| compound | symmetry | functional | electron effective mass [m_e] |
|---|---|---|---|
| ScPaBr$_{6}$ | No. 12 | r²SCAN+rVV10 | 1.10 |
| BaGeWO$_{6}$ | No. 163 | DFT-r2SCAN | 0.96 |
| antifluorite K$_{2}$Te | - | r²SCAN+rVV10 | 0.32 |
| BaMg$_{2}$Si$_{2}$O$_{7}$ | No. 15 | DFT-r2SCAN | 0.44 |
| KAgZrF6 | P312 | DFT-r2SCAN | 0.76 |
| BaZnCr$_{2}$O$_{8}$ | No. 148 | DFT-r2SCAN | 6.10 |
| GaCrTaO$_{6}$ | No. 102 | r²SCAN+U | 6.50 |
| Na$_{2}$In$_{2}$ZrS$_{6}$ | No. 12 | DFT-r2SCAN | 0.63 |
| MgCdSi$_{2}$P$_{4}$ | No. 82 | DFT-r2SCAN | 0.40 |
| BiCuCr$_{2}$O$_{8}$ | No. 119 | r²SCAN+U | 1.60 |
| RbUBr$_{4}$ | No. 15 | r²SCAN+U | 0.24 |
| AlSnAsO$_{6}$ | No. 163 | DFT-r2SCAN | 0.29 |
| F₈IK₂Rb | I-4m2 | DFT-r2SCAN | 3.40 |
| C$_{10}$H$_{16}$Ag$_{2}$Br$_{4}$N$_{4}$ | No. 14 | r²SCAN+rVV10 | 5.00 |
| RbPuO$_{3}$(SeO$_{3}$) | No. 1 | DFT-r2SCAN | 48.00 |
| SrBiSe$_{3}$ | No. 19 | r²SCAN+rVV10 | 0.39 |
| Cs$_{2}$Cu$_{2}$ZrS$_{4}$ | No. 21 | r²SCAN+rVV10 | 0.62 |
| CsBaP$_{3}$ | No. 12 | r²SCAN+rVV10 | 1.10 |
| Li2MnSnCl8 | P2/m | r²SCAN+U+rVV10 | 0.90 |
| NaY$_{2}$BiO$_{6}$ | No. 146 | DFT-r2SCAN | 0.79 |
| BaCu$_{2}$GeS$_{4}$ | No. 23 | DFT-r2SCAN | 0.46 |
| CaLaCrVO$_{6}$ | No. 7 | r²SCAN+U | 6.50 |
| CuRhF$_{6}$ | No. 163 | DFT-r2SCAN | 4.00 |
| ordered HgBr$_{0.5}$Cl$_{0.5}$ | No. 107 | r²SCAN+rVV10 | 0.46 |